Calculated properties

Crystal; Space group; System; Theory; E_vac − E_F [eV]
(10-10) FeSc6Sb2 surface; No. 189; -; r2SCAN meta-GGA; 3.28
(1 1 0) Ir6Mg2B surface; No. 225; -; r2SCAN meta-GGA; 4.71
(0001) Nd2SBr2 surface; No. 166; -; r²SCAN+rVV10; 4.06
(21-31) Zn3Au2Y surface; No. 191; -; r2SCAN meta-GGA; 4.12
(3 1 -2) AgCuNd surface; No. 12; -; r2SCAN meta-GGA; 3.16
(12-32) Al3RhTb2 surface; No. 166; -; r2SCAN meta-GGA; 3.54
(0 1 0) Rh5Sr2B4 surface; No. 69; -; r2SCAN meta-GGA; 2.37
ScTi2N2; R-3m; (01-18) surface; r2SCAN meta-GGA; 2.92
(0 0 1) AlBa5I4 surface; No. 87; -; r2SCAN meta-GGA; 2.01
(1 3 0) Hf3Sc surface; No. 63; -; r2SCAN meta-GGA; 3.22
(10-10) Mo2Nb3Ta2 surface; No. 166; -; r2SCAN meta-GGA; 3.83
(5 0 1) Re2BiO6 surface; No. 15; -; r2SCAN meta-GGA; 4.80
Ni2MnAl; Fm-3m; (110) surface; r2SCAN meta-GGA; 4.71
AuCu3-type YIn3; Pm-3m; (211) surface; r2SCAN meta-GGA; 3.80
Dy5Sb2; Cmcm; (131) surface; r²SCAN+rVV10; 3.43
Cu13Si2; P-1; (113) surface; r²SCAN+rVV10; 4.96
(0001) ψ-In2Au3 surface; -; -; r²SCAN+rVV10; 4.33
InTe; Fm-3m; (111) surface; r²SCAN+rVV10; 4.12
Hf4N3; R-3m; (10-14) surface; DFT (PBEsol); 3.17
(1 1 8) Bi2CdSr surface; No. 139; -; r²SCAN+rVV10; 3.57
(1 2 1) IrZr4 surface; No. 87; -; r2SCAN meta-GGA; 4.00
(1 1 2) In2Ir2Ac surface; No. 129; -; r²SCAN+rVV10; 4.03
(1 0 0) Mo5Ta6Ti surface; No. 65; -; r²SCAN+rVV10; 4.77
(1 0 0) TlDy2 surface; No. 59; -; r2SCAN meta-GGA; 3.49